Computed values

[HSE06] Rb₃HCl₂ in P3̄m1: lattice parameter a = 4.579 Å, c = 11.23 Å, theoretical density = 2.674 g cm⁻³, average nearest-neighbor distance = 3.212 Å, shortest nearest-neighbor distance = 3.127 Å
[r2SCAN] Al₄Zr₂C₅ (aluminum zirconium carbide) in R3̄m, Cl_C defect (next to 3 Al and 3 Zr), substitution level 1/20: lattice parameter a = 3.363 Å, c = 41.34 Å, average distance from the dopant site to its 6 nearest neighbors = 2.549 Å, relative variation of the volume per atom = 2.031 %